{"compound": "In2Se2S", "space_group": "I41md, no. 109", "system": "carriers: electrons", "method": "HSE06", "HSE06 electron effective mass along the lightest direction [m₀]": 0.25, "HSE06 electron effective mass along the heaviest direction [m₀]": 0.25, "assured DOS mass md* for electrons from HSE06 [m₀]": 0.25, "electron Fermi-surface complexity factor calculated with the HSE06 hybrid functional": 1, "assured Nv*K* for electrons (HSE06)": 1, "smallest HSE06-calculated vertical energy difference between the electron band and the next band near the CB edge [eV]": 0.92}